* BaMn3S4 [P2/c]: HSE06 maximum local moment m_max 4.22 Bohr magnetons, net magnetization 0.00 T, energy advantage of parallel spin alignment over the best alternative arrangement -219 meV per magnetic atom
* Li3Fe2O5 [C2/c]: PBEsol+DMFT at 600 K percentage of magnetic-ion-derived states at the poorer edge of the DMFT gap E_g, reported as 0 if E_g is zero or set by a wide band 0.00 %
* TcNi2B2 [Pmmm]: r2SCAN compression modulus 294 GPa
* Mn2Te2Se [C2/m]: r2SCAN+rVV10 heat of formation -0.57 eV/atom
* TiMnAuP [Pmm2]: r2SCAN+rVV10 total magnetic moment per atom 0.00 Bohr magnetons per atom
* O3-type sodium thiochromite [R-3m]: a test of r2SCAN's magnetic order (no splitting calculated) mean AM spin splitting at the HSE06 level 0.000 eV
* ZrTcO4 [I-4m2]: r2SCAN elastic shear modulus 52 GPa, Young's modulus E 141 GPa
* ZrNb3Fe8 [P3m1]: r2SCAN calculated E_g 0.00 eV
* dimolybdenum trioxide [R-3c]: r2SCANh calculated minimum direct band gap 0.20 eV, density ρ 7.44 g/cm^3
* Ba2PtSiO6 [C2/c]: r2SCAN heat of formation -2.33 eV/atom
* LiMn2Zn [F-43m], (331) surface: r2SCAN surface energy σ 1.27 J/m^2
* Ti3Fe2Rh3Sn3 [P3m1], double counting: fixed, bands: r2scan, kelvin: 600: r2SCAN+DMFT at 600 K with a fixed double counting percentage of magnetic-ion-derived states at the poorer edge of the DMFT gap E_g, reported as 0 if E_g is zero or set by a wide band 0.00 %
* Ti5Te6 [P-31c], spin-unpolarized: r2SCAN+rVV10 volume 23.2 Å^3/atom
* Bi3RhZrIr3O14 [C2]: r2SCAN volume 12.2 Å^3/atom
* Co2SnF6 [C2/c]: r2SCAN+U+rVV10 volume 12.6 Å^3/atom
* MnGaSi [P4/mmm]: r2SCAN total magnetic moment per atom 0.70 Bohr magnetons per atom